amorphous indium zinc oxide with an atomic In:Zn ratio of 2:1, In atom (bonded to 5 O; 3.22 Å from the defect) at two interstitial H from a split H2 (charge 0; as one H on metal and a hydroxyl; the metals nearest to either H are Zn at 1.6 Å, Zn at 2.4 Å, In at 2.5 Å, Zn at 2.6 Å and In at 2.7 Å) by LAK on r2SCAN geometries (remark: such values missed their lab check, which had only other elements; a learned potential made the glass) → ¹¹⁵In nuclear quadrupole coupling constant (C_Q) 207 MHz
amorphous InGaZnO_x (In/Ga/Zn molar ratio 2/3/1), In atom (bonded to 5 O; 3.95 Å from the defect) at interstitial H (charge +1; as a hydroxyl; nearest metals Ga at 2.4 Å, Ga at 2.6 Å, In at 2.7 Å, Ga at 2.8 Å and Ga at 3.0 Å) by DFT (r2SCAN) (remark: such values missed their lab check, which had only other elements; a learned potential made the glass) → ¹¹⁵In nuclear quadrupole coupling constant (C_Q) 163 MHz, electric field gradient asymmetry parameter 0.79
amorphous indium zinc oxide with an atomic In:Zn ratio of 5:1, In atom (bonded to 5 O and 1 H; to 6 O without the defect; 2.13 Å from the defect) at an O vacancy holding one H (charge +1; as H on metal; the missing O was bonded to 2 In and 2 Zn; nearest metals Zn at 1.9 Å, In at 2.2 Å, In at 2.3 Å, Zn at 2.7 Å and In at 3.8 Å) by LAK on r2SCAN geometries (remark: such values missed their lab check, which had only other elements; a learned potential made the glass; the sign means little, as η is near 1) → ¹¹⁵In nuclear quadrupole coupling constant (C_Q) -220 MHz
amorphous InGaZnO_x (In/Ga/Zn molar ratio 3/2/1), In atom (bonded to 5 O; 3.96 Å from the defect) at an O vacancy (charge +2; the missing O was bonded to 1 In and 2 Ga; nearest metals Ga at 1.7 Å, In at 2.4 Å, Ga at 2.9 Å, Ga at 3.0 Å and In at 3.4 Å) by LAK on r2SCAN geometries (remark: such values missed their lab check, which had only other elements; a learned potential made the glass; includes a lasting rearrangement of the glass) → ¹¹⁵In nuclear quadrupole coupling constant (C_Q) -185 MHz
amorphous InGaZnO_x (In/Ga/Zn molar ratio 4/1/1), In atom (bonded to 6 O; 3.09 Å from the defect) at interstitial H (charge -1; as H on metal; nearest metals In at 1.8 Å, In at 3.1 Å, In at 3.4 Å, In at 3.5 Å and In at 3.5 Å) by LAK on r2SCAN geometries (remark: such values missed their lab check, which had only other elements; a learned potential made the glass; usually not the lowest form at this charge) → ¹¹⁵In nuclear quadrupole coupling constant (C_Q) 256 MHz
amorphous In-Ga-Zn oxide (In:Ga:Zn = 10:1:1), In atom (bonded to 5 O; to 6 O without the defect; 2.31 Å from the defect) at an O vacancy (charge 0; the missing O was bonded to 2 In and 1 Ga; nearest metals Ga at 1.5 Å, In at 1.6 Å, In at 2.3 Å, In at 3.2 Å and In at 3.5 Å) by HSE06 on r2SCAN geometries (remark: such values missed their lab check, which had only other elements; a learned potential made the glass) → ¹¹⁵In nuclear quadrupole coupling constant (C_Q) 243 MHz
amorphous indium gallium oxide with an atomic In:Ga ratio of 2:1, In atom (bonded to 6 O; 3.63 Å from the defect) at an O vacancy with one H 2.6 Å away (charge -1; as H on metal; the missing O was bonded to 3 In and 1 Ga; the metals nearest to the vacant site are In at 1.7 Å, Ga at 2.2 Å, In at 2.2 Å, Ga at 2.5 Å and Ga at 3.5 Å) by HSE06 on r2SCAN geometries (remark: such values missed their lab check, which had only other elements; a learned potential made the glass; metals trap two of the electrons, and in HSE06 such forms are almost never as stable as charge +1; the sign means little, as η is near 1) → ¹¹⁵In nuclear quadrupole coupling constant (C_Q) 81 MHz
amorphous indium gallium oxide with an atomic In:Ga ratio of 1:2, In atom (bonded to 5 O; 3.82 Å from the defect) at an O vacancy holding one H (charge +1; as H on metal; the missing O was bonded to 3 In and 1 Ga; nearest metals Ga at 1.9 Å, In at 2.1 Å, In at 2.3 Å, In at 2.7 Å and In at 3.6 Å) by DFT (r2SCAN) (remark: such values missed their lab check, which had only other elements; a learned potential made the glass) → ¹¹⁵In nuclear quadrupole coupling constant (C_Q) -64 MHz, electric field gradient asymmetry parameter 0.80
In₂O₃ with an amorphous structure, In atom (bonded to 4 O; 3.47 Å from the defect) at interstitial H (charge -1; as a hydroxyl; nearest metals In at 2.5 Å, In at 2.6 Å, In at 2.8 Å, In at 2.9 Å and In at 3.0 Å) by HSE06 on r2SCAN geometries (remark: such values missed their lab check, which had only other elements; a learned potential made the glass; it may ionize in a larger cell; metals trap two of the electrons, and in HSE06 such forms are almost never as stable as charge +1; includes a lasting rearrangement of the glass) → ¹¹⁵In nuclear quadrupole coupling constant (C_Q) -281 MHz
amorphous In-Ga-Zn oxide (In:Ga:Zn = 5:1:3), In atom (bonded to 5 O; 2.51 Å from the defect) at two interstitial H from a split H2 (charge 0; as one H on metal and a hydroxyl; the metals nearest to either H are Zn at 1.7 Å, Zn at 2.0 Å, In at 2.5 Å, In at 2.6 Å and In at 2.6 Å) by DFT (r2SCAN) (remark: such values missed their lab check, which had only other elements; a learned potential made the glass; the sign means little, as η is near 1) → ¹¹⁵In nuclear quadrupole coupling constant (C_Q) 224 MHz, electric field gradient asymmetry parameter 0.90
amorphous In-Ga-Zn oxide (In:Ga:Zn = 2:1:1), In atom (bonded to 5 O; 3.61 Å from the defect) at an O vacancy holding one H (charge -1; as H on metal; the missing O was bonded to 1 In, 1 Ga and 1 Zn; nearest metals Ga at 1.5 Å, In at 1.8 Å, Zn at 2.1 Å, In at 3.6 Å and In at 3.6 Å) by LAK on r2SCAN geometries (remark: such values missed their lab check, which had only other elements; a learned potential made the glass; it may ionize in a larger cell; metals trap two of the electrons, and in HSE06 such forms are almost never as stable as charge +1) → ¹¹⁵In nuclear quadrupole coupling constant (C_Q) 303 MHz
amorphous In-Ga oxide (In:Ga = 1:1), In atom (bonded to 5 O; 3.69 Å from the defect) at interstitial H (charge -1; as H on metal; nearest metals Ga at 1.8 Å, In at 1.9 Å, In at 3.0 Å, In at 3.6 Å and In at 3.7 Å) by LAK on r2SCAN geometries (remark: such values missed their lab check, which had only other elements; a learned potential made the glass; usually not the lowest form at this charge; includes a lasting rearrangement of the glass) → ¹¹⁵In nuclear quadrupole coupling constant (C_Q) 241 MHz